Calculated properties

monoclinic Rb(UO₂)₂(C₂O₄)₂(OH)·2H₂O (P2₁/m) by r2SCAN shifted to the HSE06 gap + SOC -> refractive index n along [010] at λ = 589 nm 1.63, index of refraction at 39° to the a-axis for a wavelength of 589 nm 1.63, n(589 nm) at 34° from c 1.73
monoclinic ZnWO₄ (P2₁/c) by r2SCAN shifted to the HSE06 gap -> n(589 nm) at 21° from c 2.48, refractive index n along [010] at λ = 589 nm 2.52, index of refraction at 43° to the a-axis for a wavelength of 589 nm 2.64 [measured: ZnWO4 (P2/c): refractive index 2.2]
triclinic C₈H₂₂I₆N₂ (P1̄) by r2SCAN+rVV10 -> K0 12 GPa
monoclinic Cs₃ScSe₃ (C2/m) by r2SCAN+rVV10 -> convex hull distance ΔE_hull 0.0 meV/atom, cohesive energy of the solid 3.75 eV atom⁻¹, ρ_calc 3.95 g cm⁻³
trigonal Ga₂Cr₄O₉ (P3̄c1) by HSE06 -> theoretical VBM–CBM gap 4.34 eV
Pt7Ag6 (R-3m) by r2SCAN -> reflectivity (450 nm) 55 %, reflectivity (550 nm) 63 %, reflectivity (633 nm) 65 %, reflectivity (650 nm) 65 %
Cu11As3 (Amm2) by r2SCAN -> DOS at the Fermi level 0.19 per eV per atom
orthorhombic Rh₅CuGa₆ (Immm) by r2SCAN -> volume 13.5 Å³/atom
tetragonal La₂Pt₄InGe₃ (P4̄m2) by r2SCAN -> maximum ρλ over the transport axes 39.5 ×10⁻¹⁶ Ω m²
tetragonal HfPdIn₅ (P4/mmm) by r2SCAN -> energy width ΔE of the hyperbolic window 0.00 eV, average interband dielectric loss factor ε″ over the 800–2500 nm band 39
rhombohedral Sc₄RhPd₂Au (R3̄m) by r2SCAN -> volume 17.9 Å³/atom
tetragonal Cr₄Rh₅Ir₄ (I4/m) by r2SCAN -> average Bader volume per Cr atom 9.6 Å³, average Bader volume per Rh atom 14.8 Å³, average Bader volume per Ir atom 16.3 Å³
tetragonal ZrNi₁₅In₄ (P4/mmm) by r2SCAN -> Bader partial charge averaged over Zr sites 1.57 e, Bader partial charge averaged over Ni sites -0.25 e, Bader partial charge averaged over In sites 0.54 e
TiSn2V2S6 (C2/m) by r2SCAN -> DOS at the Fermi level 0.26 per eV per atom
ScRh4CuGa2 (P4/mmm) by r2SCAN -> Im ε_inter at ħω = 0.5 eV 35, Im ε_inter at ħω = 0.75 eV 31, Im ε_inter at ħω = 1 eV 27, Im ε_inter at ħω = 1.25 eV 23, Im ε_inter at ħω = 1.5 eV 22, Im ε_inter at ħω = 2 eV 20
orthorhombic Y₂IrPdIn₄ (Amm2), 193Ir nuclear gamma resonance (NGR) spectrum by r2SCAN -> Ir Mössbauer shift δ (w.r.t. Ir metal) -0.10 mm/s